Computed values

Within DFT-PBEsol, K3PCl6 [Fm-3m] is found to have an energy of formation of -1.38 eV per atom.
Within DFT-PBEsol, L12 FeNi3 [Pm-3m, No. 221] (at 2.5 GPa) (remark: without LO-TO splitting) is found to have a top optical phonon of 294 cm⁻¹.
Within MACE-MPA-0 (machine-learned potential), GeN4Si2 [P21/m, No. 11] is found to have a volume of 11.2 Å³ per atom.
TaNbO5 [Pm] (-1.2% biaxial strain in the (001) plane) was studied in DFT-PBEsol, where its calculated smallest direct gap equals 2.741 eV.
Within DFT-PBEsol, GaLa2O6Sc [P4/mmm, No. 123] is found to have a mean electron mass of 0.58 electron masses.
Within AM05, AlIn2O6Sc [P-6m2, No. 187] (remark: doubtful) is found to have a hole mass (harmonic mean over directions) of 1.957 m_e.
Within DFT (r2SCAN), Co4InTl [P-6m2] (at 6 GPa) is found to have a net moment of 1.01 μB per atom.
TaTiSi2 [Cmmm] (on the lattice of HfTiSi2) was studied in DFT (LDA), where its mean distance to the nearest neighbour equals 2.627 Å and its mean distance from the Ta site to its 12 nearest neighbours equals 2.819 Å.
Within DFT-PBEsol, Bi4Se3Te3 [C2, No. 5] is found to have a density of 7.904 g/cm³, a mean distance to the nearest neighbour of 2.858 Å, a lattice constant a of 11.08 Å, a lattice constant b of 7.697 Å, a lattice constant c of 7.486 Å and a β of the conventional cell of 106.6 °.
Within rev-vdW-DF2, WSnHfSe6 [P3m1] is found to have a volume of 23.8 Å³ per atom.
Within PBE+D3(BJ), Ga4S2SeTe [P3m1, No. 156] (-1.6% (0001) biaxial strain) (remark: without LO-TO splitting) is found to have a top optical phonon of 340 cm⁻¹.
Within DFT (r2SCAN), Cd2SSe [R3m, No. 160] (+1.5% (0001) biaxial strain) is found to have a hole mass (harmonic mean over directions) of 0.284 m_e, an energy relative to the unstrained cell of 3.149 meV/atom and a mean in-plane stress, positive in tension of 1.359 GPa.
GdNaSSe [R3m, No. 160] (under biaxial strain of +3% in the (0001) plane, other dimensions fixed) was studied in DFT-PBEsol, where its calculated band gap equals 1.48 eV.
CdMg3O6Zn2 [P31m, No. 157] was studied in DFT-PBEsol, where its density equals 4.555 g/cm³, its mean distance to the nearest neighbour equals 1.992 Å, its lattice constant a equals 5.756 Å, its lattice constant c equals 5.237 Å and its mean distance from the O site to its 4 nearest neighbours equals 2.016 Å.
Within SevenNet-0 (machine-learned potential), AsGaIn2P2 [Imm2, No. 44] is found to have an energy of formation of -0.27 eV per atom.
Within r2SCAN+rVV10, RuCo2PtSi8 [Pmmm] is found to have a density of states within about 0.4 eV of the Fermi level of 0.292 states/eV per atom.
Mn3HgSTe3 [P3m1] was studied in PET-OMat-S (machine-learned potential), where its shear modulus (Hill average) equals 10.46 GPa, its Young's modulus (Hill average) equals 28.46 GPa, its elastic constant C11 equals 46.45 GPa, its elastic constant C12 equals 24.77 GPa, its elastic constant C13 equals 27.97 GPa and its elastic constant C33 equals 51.63 GPa.
MgO8Re4 [R-3m, No. 166] was studied in SevenNet-l3i5 (machine-learned potential) (remark: doubtful: it relaxed to a cell whose proportions differ from the given one's by over 8%; without LO-TO splitting), where its top optical phonon equals 777 cm⁻¹.
Within bond-order (force field), gallium arsenide (-3% (001) biaxial strain) is found to have a lowest optical phonon at the zone centre (negative if imaginary) of 313.8 cm⁻¹.
Within SevenNet-0 (machine-learned potential), BaO6SrZr2 [Amm2, No. 38] (remark: without LO-TO splitting) is found to have a top optical phonon of 737 cm⁻¹.
Within PBE+D3, AlBiO3 [R-3c, No. 167] (remark: doubtful: it includes the strain energy of another functional's geometry) is found to have an energy of formation of -2.31 eV per atom.
Mg3Y2Zn5 [Amm2, No. 38] was studied in PET-MAD-S 1.6 (machine-learned potential), where its energy of formation equals -0.20 eV per atom.
Si4TaTi [P21/m, No. 11] (ordered, space group P21/m, 67% unlike pairs) was studied in DFT-PBE, where its calculated band gap equals 0.00 eV.
AlCoIrTa [P4mm, No. 99] was studied in SevenNet-0 (machine-learned potential), where its bulk modulus equals 293 GPa.
Within PBE+D3(BJ), As2SeTe2 [C2/m] is found to have a lattice constant a of 14.35 Å, a lattice constant b of 3.940 Å, a lattice constant c of 9.084 Å, a density of 6.293 g/cm³, a mean distance to the nearest neighbour of 2.622 Å and a β of the conventional cell of 95.72 °.
Within hybrid DFT (HSE06), Al2HfO6Sr [P4/mmm, No. 123] is found to have a calculated smallest direct gap of 4.250 eV.
Within DFT-PBE, MgO2Zn [R3m, No. 160] (-0.8% (0001) biaxial strain) is found to have a lowest optical phonon at the zone centre (negative if imaginary) of 116.3 cm⁻¹ and a mean electronic relative permittivity of 3.804.
Within DFT (LDA), GeN8PbSi4 [R3m, No. 160] is found to have a calculated band gap of 0.94 eV.
Within mBJ, OSeW [P-6m2, No. 187] (ε = -4.5% along [0001], all other strain components zero) (remark: doubtful: the gap is so narrow that the bands may be crossed or inverted) is found to have a calculated smallest direct gap of 0.366 eV.
Within LDA+U, a freestanding sheet of CdH2O2 is found to have an ionization potential of 4.61 eV.
BaCaCd4Sb4 [P2/m] (+4.5% uniaxial strain along [010]) was studied in DFT-PBE, where its longest distance from Ca to its first shell of neighbours equals 3.392 Å and its mean transverse strain equals -1.213 %.
Within SevenNet-l3i5 (machine-learned potential), BiGa2InO6 [P-3m1, No. 164] is found to have an elastic constant C44 of 83.15 GPa, a Poisson's ratio (Hill average) of 0.340, a longitudinal speed of sound in a polycrystal of 5.657 km/s, a transverse speed of sound in a polycrystal of 2.789 km/s and an elastic Debye temperature of 397.5 K.